DFT results

Crystal & Space group & System & Theory & Remark & E$_{vac}$ − E$_{F}$ [eV] \\
\hline
Cu2Ru3O8 & C2/m & (100) surface, 9.4 Å film & DFT (PBEsol) & doubtful & 5.36 \\